Relaxed structures from a DFT study of these cases:
- H2 adsorbed on Si(100)-(2×1), with one H on each dimer atom, carrying the product of MoOCl4 → MoOCl3* + Cl* (opening one of the surface's Si-Si bonds)
- the reaction MoCl3(μ-O)* + H2 → MoHCl2(μ-O)* + HCl on Si(100)-(2×1), with one H on each dimer atom, carrying the product of MoOCl4 → MoOCl3* + Cl* (opening one of the surface's Si-Si bonds)

They can include metastable forms and reference structures, such as a clean host or a free molecule. Learned potentials proposed many of the starting structures, and made any amorphous part.

A slab (Cl4H26MoOSi56, net moment 2 μB), relaxed in r2SCAN+rVV10 with the first 32 atoms held:
88
Lattice="10.8715 0 0 0 10.8715 0 0 0 30" pbc="T T F"
H 0.806 0.806 6.006
H 6.239 0.804 6
H 1.912 1.912 6.006
H 7.35 1.914 6
H 3.524 3.524 6.006
H 8.957 3.522 6
H 4.63 4.63 6.006
H 10.068 4.632 6
H 0.804 6.239 6
H 6.242 6.242 6.006
H 7.348 7.348 6.006
H 1.914 7.35 6
H 3.522 8.957 6
H 8.959 8.959 6.006
H 4.632 10.068 6
H 10.066 10.066 6.006
Si 0 0 6.928
Si 5.436 0 6.928
Si 2.718 2.718 6.928
Si 8.154 2.718 6.928
Si 0 5.436 6.928
Si 5.436 5.436 6.928
Si 2.718 8.154 6.928
Si 8.154 8.154 6.928
Si 4.077 1.359 8.287
Si 9.513 1.359 8.287
Si 1.359 4.077 8.287
Si 6.795 4.077 8.287
Si 4.077 6.795 8.287
Si 9.513 6.795 8.287
Si 1.359 9.513 8.287
Si 6.795 9.513 8.287
Si 8.128 0.026 9.647
Si 5.462 2.694 9.646
Si 10.854 2.725 9.641
Si 8.169 5.432 9.645
Si 2.697 5.456 9.641
Si 0.026 8.129 9.647
Si 5.432 8.171 9.638
Si 2.718 10.858 9.644
Si 4.079 4.076 10.918
Si 9.512 9.515 10.92
Si 1.328 1.34 10.961
Si 9.512 4.074 11.041
Si 6.815 6.822 10.959
Si 4.079 9.513 11.03
Si 6.796 1.36 11.094
Si 1.364 6.789 11.082
Si 2.714 2.714 12.232
Si 5.441 5.441 12.235
Si 8.196 8.188 12.295
Si 10.834 10.832 12.302
Si 10.867 5.401 12.449
Si 2.761 8.155 12.44
Si 8.168 2.748 12.467
Si 5.398 10.86 12.453
Si 3.994 1.437 13.722
Si 1.435 3.996 13.718
Si 6.719 4.162 13.726
Si 4.157 6.719 13.723
Si 9.46 6.818 13.72
Si 6.809 9.43 13.731
Si 1.351 9.567 13.705
Si 9.593 1.334 13.759
Si 7.868 0.262 14.947
Si 4.916 3.238 14.936
Si 3.213 4.938 14.941
Si 2.226 0.497 14.964
H 6.822 1.322 15
Si 0.534 2.221 14.98
Si 7.651 5.938 14.963
Si 5.933 7.631 14.976
Si 0.073 8.098 15.001
H 0.998 7.155 15.69
O 10.057 9.009 16.068
H 5.285 2.866 16.333
H 2.834 5.316 16.332
H 2.618 0.114 16.35
H 0.16 2.629 16.36
H 8.013 5.553 16.356
H 5.55 8.013 16.365
Cl 7.976 0.009 17.065
H 10.353 4.929 17.333
H 10.743 5.527 17.544
Mo 10.051 9.461 17.893
Cl 1.035 8.227 18.441
Cl 0.061 0.565 18.558
Cl 8.595 8.355 19.215

A slab (Cl4H26MoOSi56, net moment 2 μB), relaxed in r2SCAN+rVV10 with the first 32 atoms held:
88
Lattice="10.8715 0 0 0 10.8715 0 0 0 30" pbc="T T F"
H 0.806 0.806 6.006
H 6.239 0.804 6
H 1.912 1.912 6.006
H 7.35 1.914 6
H 3.524 3.524 6.006
H 8.957 3.522 6
H 4.63 4.63 6.006
H 10.068 4.632 6
H 0.804 6.239 6
H 6.242 6.242 6.006
H 7.348 7.348 6.006
H 1.914 7.35 6
H 3.522 8.957 6
H 8.959 8.959 6.006
H 4.632 10.068 6
H 10.066 10.066 6.006
Si 0 0 6.928
Si 5.436 0 6.928
Si 2.718 2.718 6.928
Si 8.154 2.718 6.928
Si 0 5.436 6.928
Si 5.436 5.436 6.928
Si 2.718 8.154 6.928
Si 8.154 8.154 6.928
Si 4.077 1.359 8.287
Si 9.513 1.359 8.287
Si 1.359 4.077 8.287
Si 6.795 4.077 8.287
Si 4.077 6.795 8.287
Si 9.513 6.795 8.287
Si 1.359 9.513 8.287
Si 6.795 9.513 8.287
Si 8.129 0.027 9.647
Si 5.457 2.698 9.643
Si 10.858 2.717 9.641
Si 8.167 5.434 9.641
Si 2.695 5.461 9.645
Si 0.029 8.128 9.647
Si 5.431 8.169 9.643
Si 2.722 10.854 9.643
Si 4.077 4.081 10.92
Si 9.517 9.515 10.916
Si 1.333 1.327 10.964
Si 9.513 4.075 11.025
Si 6.818 6.821 10.963
Si 4.075 9.51 11.039
Si 6.788 1.361 11.084
Si 1.366 6.798 11.092
Si 2.713 2.711 12.228
Si 5.437 5.447 12.242
Si 8.195 8.2 12.293
Si 10.834 10.823 12.311
Si 8.159 2.757 12.44
Si 10.861 5.397 12.437
Si 2.755 8.17 12.469
Si 5.399 10.862 12.452
Si 9.57 1.344 13.717
Si 3.991 1.433 13.718
Si 1.435 3.998 13.709
Si 6.719 4.154 13.719
Si 4.159 6.724 13.743
Si 9.447 6.815 13.712
Si 6.822 9.453 13.728
Si 1.335 9.576 13.763
Si 4.925 3.222 14.93
Si 3.225 4.918 14.937
Si 7.957 0.209 14.985
Si 2.21 0.534 14.976
Si 0.5 2.233 14.955
Si 7.65 5.931 14.954
H 1.315 6.785 15.011
Si 5.952 7.643 14.97
Si 0.271 7.849 14.959
H 6.925 1.226 15.333
H 0.123 2.625 16.345
H 5.294 2.853 16.328
H 2.848 5.254 16.339
H 8.035 5.55 16.345
H 2.597 0.21 16.376
H 5.613 8.017 16.371
O 10.703 8.119 16.549
Cl 8.663 10.431 16.823
Cl 2.846 8.246 17.289
Mo 0.737 8.249 18.171
H 9.458 8.009 18.669
H 9.673 8.509 19.198
Cl 0.846 10.284 19.156
Cl 0.93 6.345 19.37

A slab (Cl4H24MoOSi56, net moment 2 μB), relaxed in r2SCAN+rVV10 with the first 32 atoms held:
86
Lattice="10.8715 0 0 0 10.8715 0 0 0 30" pbc="T T F"
H 0.806 0.806 6.006
H 6.239 0.804 6
H 1.912 1.912 6.006
H 7.35 1.914 6
H 3.524 3.524 6.006
H 8.957 3.522 6
H 4.63 4.63 6.006
H 10.068 4.632 6
H 0.804 6.239 6
H 6.242 6.242 6.006
H 7.348 7.348 6.006
H 1.914 7.35 6
H 3.522 8.957 6
H 8.959 8.959 6.006
H 4.632 10.068 6
H 10.066 10.066 6.006
Si 0 0 6.928
Si 5.436 0 6.928
Si 2.718 2.718 6.928
Si 8.154 2.718 6.928
Si 0 5.436 6.928
Si 5.436 5.436 6.928
Si 2.718 8.154 6.928
Si 8.154 8.154 6.928
Si 4.077 1.359 8.287
Si 9.513 1.359 8.287
Si 1.359 4.077 8.287
Si 6.795 4.077 8.287
Si 4.077 6.795 8.287
Si 9.513 6.795 8.287
Si 1.359 9.513 8.287
Si 6.795 9.513 8.287
Si 8.127 0.027 9.647
Si 5.457 2.697 9.645
Si 10.857 2.721 9.641
Si 8.169 5.433 9.643
Si 2.697 5.457 9.645
Si 0.027 8.127 9.647
Si 5.433 8.169 9.641
Si 2.721 10.857 9.643
Si 4.077 4.077 10.924
Si 9.513 9.513 10.915
Si 1.333 1.334 10.962
Si 9.513 4.075 11.032
Si 6.82 6.821 10.962
Si 4.079 9.513 11.032
Si 6.791 1.363 11.089
Si 1.363 6.791 11.088
Si 2.71 2.712 12.238
Si 5.441 5.444 12.238
Si 8.192 8.2 12.298
Si 10.826 10.833 12.298
Si 10.863 5.395 12.448
Si 2.759 8.163 12.448
Si 8.164 2.754 12.452
Si 5.4 10.861 12.452
Si 9.57 1.334 13.734
Si 3.995 1.432 13.723
Si 1.431 3.994 13.728
Si 6.722 4.158 13.723
Si 4.16 6.723 13.728
Si 9.443 6.811 13.719
Si 6.82 9.455 13.733
Si 1.343 9.583 13.719
Si 4.928 3.226 14.933
Si 3.23 4.924 14.935
Si 0.235 7.92 14.945
Si 7.939 0.215 15.002
Si 2.217 0.512 14.97
Si 0.506 2.216 14.971
Si 7.642 5.937 14.969
Si 5.938 7.648 14.97
H 1.286 6.866 15.142
H 6.902 1.252 15.272
H 5.293 2.862 16.332
H 2.874 5.28 16.337
H 2.598 0.13 16.36
H 0.132 2.592 16.363
H 8.023 5.556 16.359
H 5.563 8.022 16.363
O 10.686 8.341 16.508
Cl 8.553 10.471 16.874
Mo 0.58 7.567 18.019
Cl 0.199 5.345 18.098
Cl 2.803 7.957 18.083
Cl 10.541 8.488 19.852

A slab (Cl3H25MoOSi56, net moment 2 μB), relaxed in r2SCAN+rVV10 with the first 32 atoms held:
86
Lattice="10.8715 0 0 0 10.8715 0 0 0 30" pbc="T T F"
H 0.806 0.806 6.006
H 6.239 0.804 6
H 1.912 1.912 6.006
H 7.35 1.914 6
H 3.524 3.524 6.006
H 8.957 3.522 6
H 4.63 4.63 6.006
H 10.068 4.632 6
H 0.804 6.239 6
H 6.242 6.242 6.006
H 7.348 7.348 6.006
H 1.914 7.35 6
H 3.522 8.957 6
H 8.959 8.959 6.006
H 4.632 10.068 6
H 10.066 10.066 6.006
Si 0 0 6.928
Si 5.436 0 6.928
Si 2.718 2.718 6.928
Si 8.154 2.718 6.928
Si 0 5.436 6.928
Si 5.436 5.436 6.928
Si 2.718 8.154 6.928
Si 8.154 8.154 6.928
Si 4.077 1.359 8.287
Si 9.513 1.359 8.287
Si 1.359 4.077 8.287
Si 6.795 4.077 8.287
Si 4.077 6.795 8.287
Si 9.513 6.795 8.287
Si 1.359 9.513 8.287
Si 6.795 9.513 8.287
Si 8.128 0.026 9.647
Si 5.461 2.692 9.648
Si 10.855 2.724 9.639
Si 8.168 5.435 9.643
Si 2.699 5.455 9.641
Si 0.026 8.128 9.648
Si 5.43 8.171 9.639
Si 2.719 10.858 9.644
Si 4.078 4.076 10.92
Si 9.511 9.514 10.919
Si 1.329 1.338 10.96
Si 9.513 4.077 11.032
Si 6.816 6.826 10.96
Si 4.077 9.513 11.033
Si 6.796 1.358 11.096
Si 1.367 6.787 11.083
Si 2.712 2.711 12.234
Si 5.442 5.442 12.234
Si 8.196 8.191 12.3
Si 10.834 10.83 12.299
Si 0 5.393 12.445
Si 2.76 8.154 12.446
Si 8.173 2.754 12.456
Si 5.401 10.853 12.457
Si 9.593 1.34 13.745
Si 3.994 1.432 13.721
Si 1.435 3.992 13.726
Si 6.722 4.161 13.72
Si 4.163 6.72 13.726
Si 9.463 6.809 13.71
Si 6.815 9.433 13.748
Si 1.344 9.562 13.71
Si 7.849 0.308 14.93
H 6.795 1.36 14.865
Si 4.922 3.232 14.931
Si 3.22 4.934 14.939
Si 2.222 0.495 14.961
Si 0.527 2.212 14.983
Si 7.66 5.93 14.962
Si 5.942 7.626 14.985
Si 0.043 8.109 15.007
H 0.953 7.202 15.767
O 9.989 9.032 16.035
H 2.612 0.113 16.35
H 5.293 2.862 16.328
H 2.845 5.31 16.332
H 8.042 5.538 16.349
H 0.15 2.597 16.373
H 5.556 8.003 16.374
Cl 7.956 0.215 17.039
Mo 9.799 9.173 17.898
H 0.062 7.994 18.247
Cl 8.138 7.987 18.86
Cl 0.12 10.769 18.955
